Calculated properties

compound & system & method & θ_max(Br–Zr–Cp) [deg] \\
\hline
gaseous ZrCpBr3 & name: tribromo(cyclopentadienyl)zirconium & ωB97X-D3(BJ) & 114 \\